Computed values

SnSi4C5 (I-4) / DFT (LDA) (remark: doubtful) / mean electron mass: 0.31 electron masses
Al₂CaSe₄ (I4̄, #82) / r2SCAN+D3(BJ) / mean electron mass: 0.28 electron masses
ZnSr₂I₆ (C2/m, #12) / r2SCAN+rVV10 / mean electron mass: 0.60 electron masses
KCs₂Cl₃ (P3̄m1, #164) / DFT-PBEsol / mean electron mass: 0.41 electron masses
Cd₄MgS₅ (I4̄m2, #119) / DFT-PBEsol / mean electron mass: 0.15 electron masses
TlTaF6 (R-3m) / DFT-PBEsol (remark: doubtful: two programs disagree under PBEsol) / mean electron mass: 1.75 electron masses
Ag₂SrBaS₂Se (Cm, #8) / DFT-PBEsol / mean electron mass: 0.24 electron masses
ZnGa2Se2Te2 (P1) / DFT (LDA) / mean electron mass: 0.11 electron masses
InAg₂LaO₄ (P3̄m1, #164) / DFT (r2SCAN) / mean electron mass: 0.39 electron masses
Sc₂AgRbS₄ (P6̄m2, #187) / DFT-PBEsol / mean electron mass: 0.86 electron masses
Zn2Sn2Se3Te (Cm) / AM05 / mean electron mass: 0.34 electron masses
Cd₃Be₂S₃Se₂ (R3m, #160) / DFT-PBEsol / mean electron mass: 0.14 electron masses
PbThCs₂S₄ (P2/m, #10) / r2SCAN+SOC / mean electron mass: 0.69 electron masses
calcium indate (Fd3̄m, #227) / r2SCAN+D3(BJ) / mean electron mass: 0.32 electron masses
BeZnHgTe3 (Cc) / SCAN+rVV10 / mean electron mass: 0.10 electron masses
Sr2Ca2Pb2P2BiSb (Cm) / DFT (r2SCAN) / mean electron mass: 0.38 electron masses
Cs₂FrI₃Br₆ (C2/m, #12) / DFT (r2SCAN) / mean electron mass: 0.83 electron masses
Sb₂SnSe₅ (P1, #1) / GLLB-SC / mean electron mass: 0.78 electron masses
CuCNSe (P6₃mc, #186) / TASK (remark: doubtful) / mean electron mass: 1.05 electron masses
RhNa₂CsCl₆ (R3̄, #148) / vdW-DF3-opt2 (remark: doubtful) / mean electron mass: 2.74 electron masses
Zn₂HgCdS₄ (I4̄2m, #121) / EV93 / mean electron mass: 0.18 electron masses
BiCdRbBr₃Cl₃ (P1, #1) / rev-vdW-DF2 (remark: doubtful) / mean electron mass: 0.98 electron masses
PtPdCa₂H₈ (C2/m, #12) / DFT-PBEsol (remark: doubtful) / mean electron mass: 0.26 electron masses
Sc₂S₂Te (Immm, #71) / GLLB-SC / mean electron mass: 0.66 electron masses
GaCrS₃ (Cmc2₁, #36) / optPBE-vdW / mean electron mass: 1.03 electron masses
SnPbK₂P₂ (P3m1, #156) / DFT-PBEsol / mean electron mass: 0.12 electron masses
TiZrHf₂S₄Se₄ (C2/m, #12) / HSE06+D3(BJ) / mean electron mass: 0.43 electron masses
Au₂N₂C₂SO (Pm, #6) / rVV10 / mean electron mass: 0.84 electron masses
B2CS (I-42d) / DFT (LDA) / mean electron mass: 0.36 electron masses
YIn3GaN5 (R3m) / DFT-PBEsol (remark: doubtful: the gap is so narrow that the bands may be inverted) / mean electron mass: 0.07 electron masses
Tl₂PdCl₆ (Fm3̄m, #225) / DFT (r2SCAN) / mean electron mass: 0.65 electron masses
SnCdCs₂Cl₆ (Fm3̄m, #225) / WC / mean electron mass: 0.30 electron masses